DFT results

erbium-doped wurtzite AlN (33.3% of cation sites), single-domain, fully relaxed Al32Er16N48 supercell, one special quasi-random structure; PBEsol (remark: the same calculation in r2SCAN+rVV10 missed its lab check); 33 component of the piezoelectric strain tensor d 20.0 pm/V; 31 component of the piezoelectric strain tensor d -8.3 pm/V; 15 component of the piezoelectric strain tensor d -4.8 pm/V; d33,f (clamped film, along c) 10.34 pm/V
wurtzite-structure Zn0.67Mg0.33O with 4.17% cation-site occupancy by scandium and 2.08% charge-compensating metal-site vacancies, single-domain, fully relaxed Zn29Mg16Sc2O48 supercell, one special quasi-random structure; PBEsol (remark: the same calculation in r2SCAN+rVV10 missed its lab check; functionals disagree widely); 33 component of the piezoelectric strain tensor d 25.2 pm/V; d33,f (clamped film, along c) 12.75 pm/V